DFT results

amorphous HfO₂ with 6.7 OH per 100 Å² of surface, reaction Hf(NMe2)4 → HfC8H24N4(H)* (in which the surface's O-H bond parts, with what it took from the surface in brackets; Hf(NMe2)4 = tetrakis(dimethylamido)hafnium) at a full inhibitor layer of benzotriazole (bound by benzotriazole + OH* → C6H4N3* + H2O; 4.2 per nm²), lateral cell area: 1.19 nm² by optB88-vdW//r2SCAN+rVV10 (remark: not checked against measurements; one patch of a glass that a learned potential made; the inhibitors move aside, over an unknown barrier) → transition-state level, with the zero of energy at the separated reactants 1.29 eV, activation barrier relative to the adsorbed state 2.38 eV
bare Ru(0001), reaction Mn(EtCp)2 → C14H17Mn* + H* (by C-H scission; Mn(EtCp)2 = bis(ethylcyclopentadienyl)manganese), 1.01 nm² cell by rev-vdW-DF2//r2SCAN+rVV10 (remark: r2SCAN+rVV10 missed its lab check on barriers; crowded by its periodic images; the gas's spin state is unsure) → transition-state level, with the zero of energy at the separated reactants -4.00 eV